Computed values

C15H18Cl2O (C2, no. 5) was studied in r²SCAN+SOC, where its VB spin splitting equals 0.00 meV and its CB spin splitting equals 0.00 meV. BiInO3 (bismuth indate) (Pcca, no. 54) was studied in r²SCAN+SOC, where its VB spin splitting equals 0.00 meV, its linear spin-splitting coefficient for holes equals 0.00 eV Å, its CB spin splitting equals 0.00 meV and its spin-splitting parameter α of the conduction band equals 0.00 eV Å. Ca2PdSnO6 (P2_1/c, no. 14) was studied in r²SCAN+SOC, where its VB spin splitting equals 0.00 meV, its linear spin-splitting coefficient for holes equals 0.00 eV Å, its CB spin splitting equals 0.00 meV and its spin-splitting parameter α of the conduction band equals 0.00 eV Å. Within r²SCAN+SOC, BaBiIO6 (P312) is found to have a VB spin splitting of 5 meV and a CB spin splitting of 220 meV. Mg2AuInSe4 (I-42m, no. 121) was studied in r²SCAN+SOC, where its VB spin splitting equals 8 meV, its CB spin splitting equals 0.00 meV and its spin-splitting parameter α of the conduction band equals 0.28 eV Å. YBiS3 (P2_1/m, no. 11) was studied in r²SCAN+SOC, where its VB spin splitting equals 0.00 meV, its linear spin-splitting coefficient for holes equals 0.00 eV Å, its CB spin splitting equals 0.00 meV and its spin-splitting parameter α of the conduction band equals 0.00 eV Å. Sn2SF2 (C2/m, no. 12) was studied in r²SCAN+SOC, where its VB spin splitting equals 0.00 meV, its linear spin-splitting coefficient for holes equals 0.00 eV Å, its CB spin splitting equals 0.00 meV and its spin-splitting parameter α of the conduction band equals 0.00 eV Å. C6H6AgNO2 (P2_1/c, no. 14) was studied in r²SCAN+SOC, where its VB spin splitting equals 0.00 meV, its linear spin-splitting coefficient for holes equals 0.00 eV Å, its CB spin splitting equals 0.00 meV and its spin-splitting parameter α of the conduction band equals 0.00 eV Å.